Q: What does PBEsol give for a neutral missing La atom (V_La) in LaRhAsO (P4/nmm) (32-atom simulation cell, with respect to the elemental phases)?
A: The defect formation energy is 6.10 eV.

Task: estimate the PET-MAD-S 1.6 (machine-learned potential) result for a neutral Ti-on-W antisite in TiW2NbSe8 (P-6m2) (36-atom cell, from the pure elements) (remark: doubtful: it includes the strain energy of another functional's geometry).
Answer: defect formation energy -1.46 eV

Task: estimate the r²SCAN result for a neutral missing Al atom (V_Al) (site 2 of 3) in Sr2Pt3NiAl4 (P-4m2) (30-atom simulation cell, with respect to the elemental phases).
Answer: defect formation energy 2.09 eV

Task: estimate the optB88-vdW result for a neutral missing Ti atom (V_Ti) in TiNb2As (P1) (32-atom simulation cell, with respect to the elemental phases) (remark: doubtful: it includes the strain energy of another functional's geometry).
Answer: defect formation energy 2.35 eV

Task: estimate the HSE06 result for neutral Y on the Sb site (Y_Sb) (site 2 of 3) in Y6AsSb5 (C2/m) (36-atom simulation cell, with respect to the elemental phases) (remark: doubtful: it includes the strain energy of another functional's geometry).
Answer: defect formation energy 4.94 eV

Q: What does PBEsol give for the neutral O self-interstitial (O_i) in Ga2MnWO8 (Cmmm) (24-atom simulation cell, with respect to the elemental phases)?
A: The defect formation energy is 1.93 eV.

Task: estimate the r2SCAN+rVV10 result for a neutral missing Cl atom (V_Cl) (site 2 of 2) in Fr4AuCl3 (Cmmm) (32-atom simulation cell, with respect to the elemental phases) (remark: doubtful: it includes the strain energy of another functional's geometry).
Answer: defect formation energy 4.56 eV

Q: What does r²SCAN give for a neutral missing Ta atom (V_Ta) (site 1 of 3) in Ta5NbW6 (Immm) (24-atom simulation cell, with respect to the elemental phases)?
A: The defect formation energy is 5.17 eV.

Q: What does optB88-vdW give for a neutral Nb-on-Ti antisite (next to 6 N) in Ti2Nb2CN3 (P4/mmm) (32-atom cell, from the pure elements) (remark: doubtful: it includes the strain energy of another functional's geometry)?
A: The defect formation energy is 1.65 eV.

Q: What does HSE06 give for a neutral missing Ir atom (V_Ir) in Ru4IrNiAl4 (P4mm) (40-atom simulation cell, with respect to the elemental phases) (remark: doubtful: it includes the strain energy of another functional's geometry)?
A: The defect formation energy is 1.71 eV.

Q: What does rVV10 give for a neutral Se interstitial in In4Ga4SSe7 (P1) (32-atom cell, from the pure elements)?
A: The defect formation energy is 0.62 eV.

Task: estimate the r²SCAN result for a neutral Fe vacancy in Fe2CoGe (P4/mmm) (32-atom cell, from the pure elements) (remark: doubtful).
Answer: defect formation energy 1.03 eV

Task: estimate the OFR2 result for a neutral Hf vacancy (next to 5 Bi, 3 Hf and 1 Ti) in Hf3TiBi4 (Pmmn) (32-atom cell, from the pure elements) (remark: doubtful: it includes the strain energy of another functional's geometry).
Answer: defect formation energy 2.18 eV

Task: estimate the PBEsol result for a neutral Ga-on-As antisite (site 2 of 8) in In4Ga3AlAs8 (Pm) (32-atom cell, from the pure elements) (remark: doubtful).
Answer: defect formation energy 1.73 eV

Q: What does r2SCAN-L give for neutral Ti on the Mo site (Ti_Mo) (site 1 of 3) in Zr2TiMo3N6 (P312) (36-atom simulation cell, with respect to the elemental phases) (remark: doubtful: it includes the strain energy of another functional's geometry)?
A: The defect formation energy is -2.35 eV.

Q: What does SevenNet-l3i5 (machine-learned potential) give for neutral Cu on the P site (Cu_P) in K3Cu3P2 (R-3m) (32-atom simulation cell, with respect to the elemental phases)?
A: The defect formation energy is 2.38 eV.